Within r²SCAN, La2Cu2AsO2Te in P4mm, tetragonal is found to have a formation energy from the elements of -2.01 eV per atom.
FrSF5 in Pnma was studied in r²SCAN, where its calculated bandgap equals 5.45 eV.
Within r²SCAN+rVV10, RbNiPuSe3 in P2_1/m, monoclinic is found to have an average partial charge on rubidium by Bader partitioning of 0.81 e, an average partial charge on nickel by Bader partitioning of 0.45 e, an average partial charge on plutonium by Bader partitioning of 1.76 e and an average partial charge on selenium by Bader partitioning of -1.01 e.
Within r²SCAN, Ag4Au5 in I4/mmm, tetragonal is found to have a ħω_p of 7.28 eV, a root mean square (RMS) electron velocity on the Fermi surface of 11.9 ×10⁵ m/s, a ρ·λ of 11.6 ×10⁻¹⁶ Ω m², a minimum unscreened plasma frequency of 7.27 eV, a maximum Drude plasma frequency of 7.31 eV and a ρλ along the most favorable axis of 11.4 ×10⁻¹⁶ Ω m².
Within r²SCAN, Pd2Au3Zn4 in C2/m, monoclinic is found to have a formation energy from the elements of -0.37 eV per atom.
Sr5Ca in Pmmn was studied in r²SCAN, where its Sr-4d N(EF) per eV per Sr atom equals 0.69 and its Ca-3d N(EF) per eV per Ca atom equals 0.43.
Within r²SCAN, Ca3RhIn in Fmmm, orthorhombic is found to have a formation energy from the elements of -0.42 eV per atom.
Ti2V2O7 in C2/m was studied in r²SCAN+U, where its crystallographic density Dx equals 3.86 g cm⁻³.
BaAuSn2 in Cmcm was studied in r²SCAN, where its occupation n_5p per Sn atom equals 3.1 and its Sn 5p-band center vs. EF (occupied states) equals -2.93 eV.
PbY2IrO8 in Cmmm, orthorhombic was studied in r²SCAN, where its formation energy from the elements equals -2.06 eV per atom.
Within r²SCAN, Cu2PtGa in P2_1/m, monoclinic is found to have an imaginary part of the interband dielectric function at 3 eV of 12 and an imaginary part of the interband dielectric function at 5 eV of 7.2.
MoPt2Ge3 in Pmc2_1, orthorhombic was studied in r²SCAN, where its mean Bader atomic volume of molybdenum equals 14.9 Å³, its mean Bader atomic volume of platinum equals 19.0 Å³ and its mean Bader atomic volume of germanium equals 14.2 Å³.
Sc3Zn3In2 in Cmcm, orthorhombic was studied in r²SCAN, where its occupation n_3d per Sc atom equals 1.9, its Sc 3d-band center vs. EF (occupied states) equals -1.33 eV, its occupation n_3d per Zn atom equals 9.9, its Zn 3d-band center vs. EF (occupied states) equals -7.40 eV, its occupation n_5s per In atom equals 1.4 and its In 5s-band center vs. EF (occupied states) equals -5.97 eV.
Within r²SCAN, MnGaSe3 in C2/m, monoclinic is found to have an average spin moment ms per Mn site including the moments it induces of 3.91 Bohr magnetons.
Within r²SCAN+U+rVV10, Rb3VBr6 in P21/c is found to have an electron band mass of 34.00 m_0.
Ba2SnAs2 in P2_1/c, monoclinic was studied in r²SCAN+rVV10, where its minimum Sn–As interatomic distance equals 2.59 Å and its minimum Ba–As interatomic distance equals 3.23 Å.